First-principles data

r2SCAN-L gives Heusler InCu$_{2}$Y (remark: doubtful: it includes the strain energy of another functional's geometry) a formation energy of -0.34 eV/atom.
HSE06 predicts that a (110) slab of Zn$_{4}$IrY$_{5}$ [#123] (7.4 Å thick film) has a work function of 3.58 eV.
r2SCAN+D4 gives Cl substituting for F (site 5 of 6) in AuAs2F12 [P-1] (1 in 24) a density of states within about 0.4 eV of the Fermi level of 0.153 states/eV per atom.
PET-MAD-S 1.6 (machine-learned potential) gives a neutral Sn vacancy (site 2 of 3) in Sn$_{3}$Zn$_{5}$Sr$_{2}$ [#99] (vs. pure elements, 30 atoms/cell) a formation energy of 0.99 eV.
HSE12s predicts that a (10$\bar{1}$0) slab of NiMg$_{2}$Si [#194] (7.1 Å thick film) has a density of states within about 0.4 eV of the Fermi level of 0.331 states/eV per atom.
rVV10 gives a neutral Sn vacancy in Sn$_{2}$MnHf$_{6}$ [#189] (vs. pure elements, 27 atoms/cell) (remark: doubtful: it includes the strain energy of another functional's geometry) a formation energy of 2.97 eV.
r2SCAN gives a Bi-for-Cd substitution (site 1 of 2) in HgCdSSe [#6] (1 out of 8) a lattice constant a of 6.981 Å, a lattice constant b of 4.305 Å, a lattice constant c of 7.498 Å, a mean distance from the doped site to its 4 nearest neighbours of 2.781 Å and a change in volume per atom of 2.734 %.
TPSS predicts that Ti$_{4}$P$_{5}$ [#87] has a density of states within about 0.4 eV of the Fermi level of 0.438 states/eV per atom.
HSE06 predicts that LaSrSi$_{3}$ [#63] has a density of states within about 0.2 eV of the Fermi level of 0.416 states/eV per atom.
r2SCAN predicts that Au$_{7}$PtTi [#44] has a density of 17.43 g/cm³, a mean distance to the nearest neighbour of 2.757 Å, a lattice constant a of 3.903 Å, a lattice constant b of 9.013 Å, a lattice constant c of 8.785 Å and a mean distance from Pt to its 12 nearest neighbours of 2.904 Å.
PBEsol predicts that a (100) slab of Pd$_{2}$La$_{2}$Ca [#127] (11.9 Å thick film) has a theoretical band gap of 0.00 eV.
r2SCAN predicts that a (110) slab of Ni$_{3}$Sr$_{2}$ [#64] (4.5 Å thick film) has a surface energy of 0.70 J/m2.
revPBE0 gives a Ge-for-Si substitution (site 5 of 5) in 15R-SiC (1 out of 35) (remark: doubtful: the cell isn't fully relaxed) a theoretical widest gap near the Fermi level of 3.622 eV and a theoretical gap between filled and empty levels of 3.622 eV. In the lab, undoped SiC (15R, R3m) shows a band gap of 3.0 eV (indirect).
r2SCAN gives a (110) slab of CuMgP [#216] (8.2 Å thick film) a surface energy of 0.81 J/m2.
r2SCAN predicts that a (100) slab of Al$_{5}$Mn$_{2}$Sc [#139] (9.8 Å thick film) has a mean distance to the nearest neighbour of 2.665 Å, a distance between the film's outermost nuclei of 8.259 Å and a shortest distance between two atoms of 2.572 Å.
HSE06 gives a (11-20) film of Ta2VC2 (about 9 Å thick (on the ordered crystal's own axes), with Hf for the outermost Ta) a density of states within about 0.2 eV of the Fermi level of 0.257 states/eV per atom.
HSE06 predicts that Bi substituting for W in triclinic CuWO4 [P-1] (1 in 4) (remark: not the ground state; doubtful) has a theoretical widest gap near the Fermi level of 1.337 eV. In the lab, undoped CuWO4 (P-1) shows a band gap of 2.3 eV.
SevenNet-0 (machine-learned potential) gives a (100) slab of SnCu$_{3}$Pt$_{4}$ [#139] (10.0 Å thick film) a surface energy of 1.42 J/m2.
HSE06 gives a (100) slab of PtHf$_{2}$Si$_{2}$ [#127] (9.5 Å thick film) a theoretical band gap of 0.00 eV.
PBEsol predicts that a (10$\bar{1}$0) slab of MnNbAs [#189] (11.1 Å thick film) (remark: not the ground state; doubtful) has a work function of 3.99 eV.
SCAN+rVV10 gives P substituting for Te (next to 3 K, 1 Sc and 2 Y) in K2YScTe4 [P2/m] (1 in 16) (remark: doubtful: it includes the strain energy of another functional's geometry) a substitution energy of 1.73 eV.
PBEsol+DMFT gives a (11$\bar{2}$0) slab of Co$_{3}$Ir [#187] (3.9 Å thick film) a theoretical band gap of 0.00 eV.
PBEsol predicts that Fr$_{2}$Te$_{3}$ [#36] (remark: doubtful) has a hole mass (harmonic mean over directions) of 0.531 m_e.
PBEsol gives a Ga-for-Zn substitution (site 2 of 2) in Zn$_{2}$Rh$_{4}$MgGe [#123] (1 out of 8) a density of states within about 0.4 eV of the Fermi level of 0.300 states/eV per atom.
PBEsol gives a Pb-for-Sb substitution in NiCa$_{6}$Sb$_{2}$ [#189] (1 out of 12) a density of states within about 0.4 eV of the Fermi level of 0.619 states/eV per atom.
PBEsol predicts that Al$_{5}$TaTi$_{4}$ [#10] has a volume of 15.9 Å³/atom.
r2SCAN+D3(BJ) gives a neutral Ag vacancy (site 2 of 2) in HfAg$_{2}$RbCsSe$_{4}$ [#3] (vs. pure elements, 36 atoms/cell) (remark: doubtful: it includes the strain energy of another functional's geometry) a formation energy of 1.36 eV.
PBEsol gives a (010) slab of CuHf$_{2}$Ge [#11] (5.6 Å thick film) a density of states within about 0.2 eV of the Fermi level of 0.849 states/eV per atom.
LDA predicts that La$_{2}$PoTe [#123] (remark: doubtful: it includes the strain energy of another functional's geometry) has an energy of mixing from LaPo and LaTe in the Fm-3m structure of 7.931 meV/atom.
LAK gives a Bi-for-Mg substitution in hexagonal MgB$_{2}$ (1 out of 8) a density of states within about 0.4 eV of the Fermi level of 0.196 states/eV per atom.
PBEsol gives a (010) film of V3WRu2 (about 13 Å thick ({110} on the underlying cubic axes), with Fe for the outermost Ru) a mean distance to the nearest neighbour of 2.486 Å, a height between the outermost atoms of 10.49 Å and a distance from a replaced site to the nearest atom of the rest of the film of 2.268 Å.
MACE-MPA-0 (machine-learned potential) predicts that Ag$_{3}$CuY$_{4}$Se$_{8}$ [#156] has a shear modulus (Hill average) of 16.26 GPa, a Young's modulus (Hill average) of 44.27 GPa, an elastic constant C11 of 86.47 GPa, an elastic constant C12 of 40.66 GPa, an elastic constant C13 of 36.29 GPa and an elastic constant C33 of 79.38 GPa.